AlVC2 (10-10) (P63mc, hexagonal) (5.7 Å film) was studied in PBEsol, where its ionisation energy equals 5.22 eV.
The (11-20) surface of NaSnP (P63mc) (7.7 Å film) was studied in LDA, where its ionisation energy equals 3.90 eV.